DFT results

vdW-DF2 run on SiO2 (I41/amd) finished: energy relative to the C2/m structure = 5.87 meV/atom